Simulation summary

When a Si atom (in C2H8NSi; bonded to 2 H and N, and to F of the surface) of reacted SiH3(NMe2) (split into C2H8FNSi (with F from the slab, with no bond to the surface) and H (on Si)) on fluorine-passivated Si(100)-2×1 surface with a single F on every dimer atom (at a coverage of 0.85/nm²) is calculated with PBEsol ΔSCF on r2SCAN+rVV10 geometries (remark: not checked against measurements; other products may be lower), the core-level Si 2p3/2 binding-energy shift (relative to Si bonded to 3 H and N in gaseous SiH3(NMe2)) is 0.51 eV.
When rock salt AlN with Dy on 25% of the cation sites (stress-free, one quasi-random Al36Dy12N48 cell) is calculated with r2SCAN+rVV10 (remark: not checked against measurements), the lattice parameter a is 4.354 Å.
When H* on Al-terminated RuAl(100) pre-covered with 11.2 H nm⁻² (surface cell area 1.61 nm²) is calculated with rev-vdW-DF2 (remark: this method missed its lab check on clean surfaces), the E_f [reference species: H2(g)] is -0.23 eV.
When Al(CH3)2ClI(ads) → Al(CH3)ClI(ads) + CH3(ads) on Al/Cu-terminated θ CuAl2(101) is calculated with rev-vdW-DF2 (remark: an earlier saddle may be higher), the Al–C distance in the transition state, breaking bond is 3.63 Å, the magnitude of the imaginary vibrational wavenumber at the saddle point, slab kept rigid is 21 1/cm, the total net Bader charge of the adsorbed species in the TS geometry is -0.73 e and the ΔE_ZPE‡ for the forward reaction is -0.01 eV.
When an interstitial lanthanum impurity in amorphous hydrogenated silicon-rich nitride (SiN:H, 13% H) (total charge +1, EF halfway between the band edges, sample mean over cells with the metal at each cell's lowest-energy site) is calculated with DD-PBE0 on r2SCAN geometries (remark: not checked against measurements; the glass is a bond-switching model), the E_sol (ref. free La atom) is -5.11 eV.
When the transition state of the gas-phase protolysis Ru(CH2CHCH2)2(cod) + HCOOH → Ru(CH2CHCH2)(HCOO)(cod) + CH3CHCH2 (singlet path; cod: 1,5-cyclooctadiene) is calculated with ωB97X-D3(BJ), the imag. freq. (abs. value) is 1275 1/cm, the internuclear distance R(Ru–H) of the additional bond between the two reactant fragments is 2.02 Å, the Mayer bond order of the extra ruthenium–hydrogen bond connecting the two reactant fragments is 0.20 and the overall charge on the first reactant's atoms by Hirshfeld (stockholder) partitioning is 0.11 e.
When an O atom (bonded to 2 In and 1 Ga; to 3 In and 1 Ga without the defect; 3.22 Å from the defect) at an O vacancy holding one H (charge +1; as H on metal; the missing O was bonded to 2 Ga and 1 Zn; nearest metals Ga at 1.8 Å, Zn at 1.9 Å, Ga at 2.8 Å, Ga at 3.2 Å and In at 3.5 Å) in a-InGaZnO (In:Ga:Zn = 10:1:1) is calculated with r2SCAN (remark: not checked against measurements; a learned potential made the glass; without the cell's charged background, about 0.2 eV higher per unit of positive charge; with the core hole its sign may differ), the initial-state contribution to the O 1s binding energy shift from the average over O atoms in the defect-free film is -0.46 eV and the initial-state O 1s core-level binding energy shift relative to the same atom in the defect-free structure is -0.27 eV.
When the reaction CHCHCHCHCCHCH* → CHCHCHCHC* + C2H2* on Al/Cu-terminated η2-CuAl(001) (axes b < c < a) is calculated with rev-vdW-DF2 (remark: not checked against measurements), the ΔrE for separately adsorbed species is 0.51 eV.
When the reaction Si3H8* + Cl* → SiH3SiH2SiH2* + HCl* on Si-terminated NbSi2(10-12) precovered with 9.1 Cl per nm² (surface cell area 1.53 nm²) is calculated with rev-vdW-DF2 (remark: the layer has a lower arrangement that the search missed; the barrier may be too high, as the path starts above the reactants' lowest state; the surface itself rearranges; the search may have missed a lower arrangement of the layer; may include a further rebuilding of the surface), the Si–H distance in the transition state, breaking bond is 1.90 Å, the H–Cl distance in the transition state, forming bond is 1.55 Å, the magnitude of the imaginary vibrational wavenumber at the saddle point, slab kept rigid is 654 1/cm, the total net Bader charge of the adsorbed species in the TS geometry is -0.17 e and the ΔE_ZPE‡ for the forward reaction is -0.09 eV.
We ran PBEsol on the band of the antisymmetric N-H stretch of weakly hydrogen-bonded NH2 bonded to Si (one mode per cell) at the reacting site after the step N-H* + N-Hf(NH2)3* → (N)2Hf(NH2)2* + NH3 (earlier: HfCl4 binds at N-H and loses Cl as HCl, then NH3 replaces the grafted group's Cl with NH2, releasing HCl (three times)) on β-Si3N4(0001) surface terminated with 6.0 NH2 and 6.0 NH per nm² (cell area 1.5 nm²) (remark: not checked against measurements; the product may have lower forms) and found that its out-of-plane IR intensity per cell is 6.4 km/mol.
When the aqueous cleavage of the Hf-O bond of Hf(OH)3-OTi(OH)3 (a cluster model of doped or mixed HfO2) by HF2⁻ (3 further explicit waters, etchant at 1 mol/L, a path on which the metal first binds the new group) is calculated with ωB97M-V/C-PCM//B3LYP-D4 (remark: this method missed its lab check; includes the metal's uptake of water; the metal may hold too few waters; forms with a further bridge, which can be much lower, were left out), the G(reactant complex) − G(separated reactants) at 25 °C is -84.5 kJ/mol, the relative Gibbs energy of TS1 (Hf-F formation, 25 °C, separated reactants taken as zero) is -51.0 kJ/mol, the relative free energy of TS2 at 25 °C (Hf-F bond formation, separated reactants taken as zero) is -95.5 kJ/mol and the relative free energy of TS3 (2 H transfers, 25 °C, isolated reactants = 0) is -119.6 kJ/mol.
We ran r2SCAN on a free-standing 1.18 nm thick (111) film of Mo in Im-3m (13 atomic layers, with 5.8 N atoms/nm² adsorbed in an ordered layer on the top face, 300 K, current along [10-1]) (remark: not checked against measurements) and found that its ballistic electrical conductance per unit transverse length is 6.53 G₀/nm, its ballistic conductance per unit cross-sectional area is 0.427 ×10¹⁵ S/m², its ballistic conductance per unit area relative to bulk is 0.371, its bulk-normalized conductivity (CRTA, same τ as bulk) is 0.107 and its ballistic conductance relative to the clean film along the same crystal direction is 0.900.
We ran rev-vdW-DF2 on the elementary step Si3H8* → SiH3SiH2* + SiH3* on the Si-terminated tetragonal MoSi2(112) slab bearing 8.1 Cl per nm² (surface cell area 1.24 nm²) (remark: this method missed its lab check on clean surfaces' barriers; the surface itself rearranges; the layer rearranges into a higher form than its reference, and a lower one may exist; the layer has a lower arrangement that the search missed; may include a further rebuilding of the surface; DFT didn't follow the whole path) and found that its reverse reaction barrier with respect to separately adsorbed products is 1.98 eV.
We ran PBE0-D3(BJ)//ωB97X-D3(BJ) on the gas-phase dissociative ionization e⁻ + NbF5(NMe3) → NbF5⁺ + NMe3 + 2 e⁻ (remark: not checked against measurements) and found that its 0 K thermochemical limit for the reaction is 14.33 eV.
When Ti on Al's site in wurtzite AlN in P63mc (charge 0, spin 1/2, about Cs symmetry, nucleus: Ti with 4 N at 1.96 to 2.06 Å, part of the defect and with the most spin) is calculated with r2SCAN on HSE06 geometries (remark: transition-metal guests' couplings missed their lab check; much of the isotropic part may be the PAW potential's error; the orbital term is left out, and may be large; in a test radical the isotropic part was over 25% off the all-electron value), the ⁴⁷Ti isotropic hyperfine coupling constant is 22.4 MHz.
We ran PBEsol on chlorine diffusion along the (001) Σ5 twist boundary in fcc Rh (remark: the same calculation in r2SCAN missed its lab check) and found that its Q = E_f + Em along [310] (E_f = 0 if no defect must form) is 1.92 eV and its Q = E_f + Em along [-130] (E_f = 0 if no defect must form) is 1.94 eV.